Calculated properties

According to DFT-HSE06, the Zn_Ga–V_As complex in zinc-blende gallium arsenide in #216 (total spin moment of 1 μB in the -1 charge state and 0 μB in the -2 charge state) (remark: one charge is never the lowest (negative U); one vibration describes it poorly; such values missed their lab check) has a Huang–Rhys factor in charge state -1, starting from the geometry of charge state -2 of 45, an effective mode energy in charge state -1, one-dimensional -1/-2 configuration coordinate of 9 meV, a Huang–Rhys factor in charge state -2, starting from the geometry of charge state -1 of 36, an effective mode energy in charge state -2, one-dimensional -1/-2 configuration coordinate of 13 meV and an emission bandwidth at 0 K for hole capture by a center of charge -2 of 0.12 eV.
According to DFT-HSE06, the point defect As_O in m-zirconium dioxide (at the O site with 4 Zr neighbors (average distance 2.21 Å), spin moment 0 μB in the +5 charge state and 1 μB in the +4 charge state, with the +5 charge state in a metastable structure) (remark: it has rearranged away from the named sites; one charge is never the lowest (negative U); an unsure charge correction; one vibration describes it poorly; such values missed their lab check) has a Huang–Rhys factor in charge state +5, starting from the geometry of charge state +4 of 56, an effective mode energy in charge state +5, one-dimensional +5/+4 configuration coordinate of 26 meV, a Huang–Rhys factor in charge state +4, starting from the geometry of charge state +5 of 100 and an effective mode energy in charge state +4, one-dimensional +5/+4 configuration coordinate of 24 meV.
At the DD-r2SCAN level, In on Hf's site next to Lu on Hf's site in monoclinic HfO2 in P21/c (net spin 0 μB at charge 0 and 1 μB at charge -1) (remark: one charge is never the lowest (negative U); one vibration describes it poorly; from an extrapolated curve; such values missed their lab check) shows a Huang–Rhys factor in charge state 0, starting from the geometry of charge state -1 of 36.
At the DFT-r2SCAN level, the P_Si–Oᵢ complex in α-quartz silica in #154 (overall spin moment 0 μB when the defect charge is +1, 1 μB when it is 0, metastable arrangement when it is 0) (remark: one vibration describes it poorly; from an extrapolated curve; such values missed their lab check) shows a Huang–Rhys factor in charge state +1, starting from the geometry of charge state 0 of 56 and a Huang–Rhys factor in charge state 0, starting from the geometry of charge state +1 of 120.
According to DFT-HSE06, the point defect Nᵢ in alpha-aluminum oxide (total spin moment of 1 μB in the +2 charge state and 2 μB in the +1 charge state) (remark: the same atoms are lower as another defect; one vibration describes it poorly; such values missed their lab check) has a Huang–Rhys factor in charge state +2, starting from the geometry of charge state +1 of 24, an effective mode energy in charge state +2, one-dimensional +2/+1 configuration coordinate of 99 meV and an effective mode energy in charge state +1, one-dimensional +2/+1 configuration coordinate of 53 meV.
At the HISS level, the point defect C_O in ordered Hf₀.₅Zr₀.₅O₂ in #7 (1Hf+2Zr-coordinated O site (mean 2.11 Å), net spin polarization 0 μB in the 0 charge state and 1 μB in the -1 charge state, -1 state taken in its metastable configuration) (remark: one charge is never the lowest (negative U); a lower electronic state was found; one vibration describes it poorly; from an extrapolated curve; such values missed their lab check) shows a Huang–Rhys factor in charge state -1, starting from the geometry of charge state 0 of 87.
At the DFT-r2SCAN level, the Si_C–Hᵢ complex in 4H-silicon carbide in #186 (at the h site of C, total magnetic moment 0 μ_B for q = +1 and 1 μ_B for q = 0, metastable configuration for q = +1) (remark: one charge is never the lowest (negative U); one vibration describes it poorly; from an extrapolated curve; such values missed their lab check) shows a Huang–Rhys factor in charge state 0, starting from the geometry of charge state +1 of 16.
At the DD-r2SCAN level, the point defect Au_Ga in beta-gallium(III) oxide (on Ga bonded to 6 O at 2.00 Å on average, magnetization 1 μB per cell at charge -1 and 0 μB per cell at charge -2) (remark: it has rearranged away from the named sites; one vibration describes it poorly; such values missed their lab check) shows a Huang–Rhys factor in charge state -1, starting from the geometry of charge state -2 of 120, an effective mode energy in charge state -1, one-dimensional -1/-2 configuration coordinate of 13 meV, a Huang–Rhys factor in charge state -2, starting from the geometry of charge state -1 of 130 and an effective mode energy in charge state -2, one-dimensional -1/-2 configuration coordinate of 13 meV.